Simulation summary

Sr7Ti2O6(P2)(PO4)2 [C2/m] (no spin) was studied in r2SCAN+U, where its volume equals 16.6 Å³ per atom.